DFT results

## GeSiO4 (space group Cmmm), (010) surface, 9.2 Å film
MACE-MPA-0 (machine-learned potential) results
surface energy σ: 1.07 J m-2